Computed values

triclinic PbSi3Ge8 (No. 1) | DFT (PBEsol) | G_H 44.13 GPa | modulus of elasticity (Hill average) 108.4 GPa | highest zone-center phonon frequency of the computed cell 386.8 cm-1 | ΔE_mix vs. Imm2 PbGe2 and Imm2 SiGe2 22.01 meV/atom | ν_H 0.228 | polycrystalline longitudinal elastic wave velocity v_l 4.905 km/s